Simulation summary

[optB88-vdW//rev-vdW-DF2] reaction AlH3(N(CH3)3)* → AlH2(N(CH3)3)* + H* on Al/Ni-terminated NiAl(110) precovered with 3.0 (EtCp) per nm², simulation cell of 1.64 nm² in the surface plane (remark: the same calculation in rev-vdW-DF2 missed its lab check on clean surfaces' barriers; the clean surface's cell may differ in width): energy of the transition state less that on the clean surface, both relative to the gas = 0.68 eV
[HSE06 on r2SCAN+rVV10 geometries] a free-standing (100) film of 8 cation layers cut from tetragonal (P42/nmc) HfO2, indexed on a 3.6 × 3.6 × 5.2 Å cell, with 1 × (O replaced by 2 F) on each face per 37 Å² cell (remark: not checked against measurements; it may have no barrier to the lower form; only metastable; the k-mesh can miss a band edge): ionisation energy (mean of both faces) = 9.05 eV, electron affinity (mean of both faces) = 3.06 eV